Computed values

r²SCAN ΔSCF predicts that an In atom (with a share of the trapped electrons; neighbours O at 2.05, 2.19, 2.25 and 2.27 Å; nearest metal Zn at 2.93 Å; 1.76 Å from the defect) at an O vacancy (charge 0; the missing O was bonded to 2 In and 1 Zn; nearest metals Zn at 1.7 Å, In at 1.8 Å, In at 2.3 Å, Ga at 3.2 Å and Ga at 3.2 Å) in InGaZnO₄ quenched into the amorphous state at 270 K ps⁻¹ (remark: not checked against measurements; a learned potential made the glass) has an In 3d XPS binding energy shift vs. the mean over In atoms in the defect-free film of -0.76 eV.